Simulation summary

Compound  Space group  Functional  Remark  Highest phonon wavenumber at q = 0 (without LO–TO splitting) [cm^-1]
UAg2Si2  I4/mmm  PET-OMat-S (machine-learned potential)  without LO-TO splitting  461
ordered Zn0.5Hg0.5S0.25Se0.75  R3m  PET-OMat-S (machine-learned potential)  without LO-TO splitting  288
TlKS  Pnma  PET-OMat-S+D3(BJ) (machine-learned potential)  without LO-TO splitting  223
Mo2Cr3C2  C2/m  SevenNet-l3i5 (machine-learned potential)  without LO-TO splitting  660
Ba2In6Cd  P-3m1  r2SCAN  without LO-TO splitting  134
LiCuGa2Se2S2  C2  PET-OMAD-S+D3(BJ) (machine-learned potential)  without LO-TO splitting  456
TlUF6  R-3  HSE06  doubtful; without LO-TO splitting  613
Pb2CdBi2  I4/mmm  PBEsol  without LO-TO splitting  98
InBiTe2  C2/c  MACE-MPA-0 (machine-learned potential)  without LO-TO splitting  137
Fe4CoAl5  P4/mmm  EAM (force field)  without LO-TO splitting  291
SrIrFe  Imma  PBEsol  without LO-TO splitting  206
RuPtRhAl  F-43m  r2SCAN  without LO-TO splitting  258
ordered CdSe0.25S0.25Te0.5  Aem2  optPBE-vdW  without LO-TO splitting  242
ordered Sr0.5Ca0.5AuF4  I422  SevenNet-0 (machine-learned potential)  without LO-TO splitting  398
TaNbW6  Cmmm  PBEsol  without LO-TO splitting  258
Lu2Ge2Te7  C2/m  PET-OMAD-S (machine-learned potential)  without LO-TO splitting  200